First-principles data

[GAM] Ag3VS3Se [R3m], substitutional magnesium impurity at the silver site (Mg_Ag), substitution level 1/12: total magnetization of the cell = 1.001 Bohr magnetons, largest on-site spin moment = 0.892 Bohr magnetons
[r²SCAN] enargite-type copper(I) tetrathiophosphate, substitutional iodine impurity at the sulfur site (I_S) (site 2 of 3), substitution level 1/16: total magnetization of the cell = 1 Bohr magnetons, largest on-site spin moment = 0.203 Bohr magnetons
[PBEsol+SOC] Hf3ZrO8 [I-42m], substitutional niobium impurity at the hafnium site (Nb_Hf) (site 2 of 2), substitution level 1/12: total magnetization of the cell = 0.997 Bohr magnetons, largest on-site spin moment = 0.718 Bohr magnetons, largest magnitude of the atomic orbital moment μL = 0.006 Bohr magnetons
[HSE] Na2LaO6I [R-3], Ba substituting for La, 1 in 7: total magnetization of the cell = 1 Bohr magnetons, largest on-site spin moment = 0.048 Bohr magnetons
[vdW-DF] palmierite-type Ba3Nb2O8, substitutional zirconium impurity at the barium site (Zr_Ba) (4-fold site), substitution level 1/6 (remark: doubtful: the moment doesn't fit the electron count, so bands are partly filled on this k-mesh): total magnetization of the cell = 0.884 Bohr magnetons, largest on-site spin moment = 0.387 Bohr magnetons
[N12] Ga2MnWO8 [Cmmm], neutral oxygen interstitial (O_i), cell size N_atoms = 24: total magnetization of the cell = 6 Bohr magnetons, largest on-site spin moment = 2.578 Bohr magnetons
[r²SCAN+D4] GaPSSe3 [P1], neutral P vacancy, 36-atom cell: total magnetization of the cell = 1 Bohr magnetons, largest on-site spin moment = 0.236 Bohr magnetons
[r²SCAN] Ga2Al3As4Sb [Imm2], neutral vacant aluminum site (Va_Al) (site 3 of 3), cell size N_atoms = 30 (remark: doubtful: the moment doesn't fit the electron count, so bands are partly filled on this k-mesh): total magnetization of the cell = 1.865 Bohr magnetons, largest on-site spin moment = 0.240 Bohr magnetons
[rVV10] arsenic(III) selenide (As2Se3) [C2/m], substitutional titanium impurity at the arsenic site (Ti_As) (3-fold site), substitution level 1/12 (remark: doubtful): total magnetization of the cell = 0.247 Bohr magnetons, largest on-site spin moment = 0.118 Bohr magnetons
[r²SCAN+rVV10] YVO4 [I41/amd], Zn substituting for V, 1 in 8: total magnetization of the cell = 3 Bohr magnetons, largest on-site spin moment = 0.581 Bohr magnetons
[GGA-PBEsol] CsFeF4 [P4/nmm], Ba substituting for Cs (site 2 of 2), 1 in 4 (remark: not the ground state): total magnetization of the cell = 19 Bohr magnetons, largest on-site spin moment = 4.063 Bohr magnetons
[MVS] Bi2FeAlO6 [R-3], neutral iron antisite on the bismuth site (Fe_Bi), cell size N_atoms = 40 (remark: not the ground state): total magnetization of the cell = 24.98 Bohr magnetons, largest on-site spin moment = 4.129 Bohr magnetons
[r²SCAN+rVV10] alpha-SrSiO3 [C2/c], Ni substituting for Si (site 2 of 2), 1 in 6: total magnetization of the cell = 4 Bohr magnetons, largest on-site spin moment = 2.033 Bohr magnetons
[r²SCAN] Ca3CoMnO6 [R-3c], neutral cobalt antisite on the manganese site (Co_Mn), cell size N_atoms = 44: total magnetization of the cell = 22 Bohr magnetons, largest on-site spin moment = 2.743 Bohr magnetons
[r²SCAN+D3(BJ)] HfVO4 [C2/m], substitutional scandium impurity at the vanadium site (Sc_V), substitution level 1/6: total magnetization of the cell = 4 Bohr magnetons, largest on-site spin moment = 0.786 Bohr magnetons
[r²SCAN] Cd2Zn5S7 [R3m], neutral H interstitial, 42-atom cell (remark: doubtful: the moment doesn't fit the electron count, so bands are partly filled on this k-mesh): total magnetization of the cell = 0.875 Bohr magnetons, largest on-site spin moment = 0.161 Bohr magnetons
[r²SCAN] HfSnO4 [Pmmm], substitutional lanthanum impurity at the hafnium site (La_Hf) (site 2 of 2), substitution level 1/4 (remark: doubtful: the moment doesn't fit the electron count, so bands are partly filled on this k-mesh): total magnetization of the cell = 0.814 Bohr magnetons, largest on-site spin moment = 0.146 Bohr magnetons
[PBEsol+D3(BJ)] LaSe2 [C2/m], As substituting for Se (next to 4 La and 1 Se), 1 in 16 (remark: doubtful: the moment doesn't fit the electron count, so bands are partly filled on this k-mesh): total magnetization of the cell = 0.852 Bohr magnetons, largest on-site spin moment = 0.353 Bohr magnetons
[r²SCAN] KNaTa2O6 [Amm2], Sn substituting for Ta, 1 in 6 (remark: doubtful): total magnetization of the cell = 0.500 Bohr magnetons, largest on-site spin moment = 0.044 Bohr magnetons
[r²SCAN+rVV10] RhCo4Ga5 [P4/mmm], neutral vacant cobalt site (Va_Co) (next to 6 Co and 8 Ga), cell size N_atoms = 40 (remark: doubtful): total magnetization of the cell = 7.178 Bohr magnetons
[rVV10] silicon(IV) sulfide (SiS2) [P21/c], substitutional chromium impurity at the silicon site (Cr_Si), substitution level 1/12: total magnetization of the cell = 2 Bohr magnetons, largest on-site spin moment = 1.770 Bohr magnetons
[r²SCAN+D3(BJ)-ATM] sodium tetrathiotantalate (Na3TaS4) [I-42m], substitutional cadmium impurity at the sodium site (Cd_Na) (site 1 of 2), substitution level 1/15: total magnetization of the cell = 1 Bohr magnetons, largest on-site spin moment = 0.143 Bohr magnetons
[r²SCAN] cubic perovskite thallium manganese trichloride [Pm-3m], neutral vacant chlorine site (Va_Cl), cell size N_atoms = 30 (remark: doubtful): total magnetization of the cell = 0.111 Bohr magnetons, largest on-site spin moment = 4.486 Bohr magnetons
[MS1] wurtzite ZnS [P63mc], Cr substituting for Zn, 5.56% Cr: total magnetization of the cell = 4.001 Bohr magnetons, largest on-site spin moment = 3.606 Bohr magnetons